According to r²SCAN, a (110) slab of HfTiO4 (hafnium titanate) (Pbcn) has an ionization potential of 7.04 eV.
At the r²SCAN level, a (001) slab of CuAlTe2 (copper aluminium ditelluride) (P-4m2) shows an ionization potential of 4.73 eV.
According to r2SCAN+rVV10, the (101) surface of Li2BeSnTe4 (I-42m) has an ionization potential of 5.40 eV.
According to r2SCAN+U, a (010) slab of bismuth manganese titanium oxide (Bi2MnTiO6) (Pc) has an ionization potential of 5.27 eV.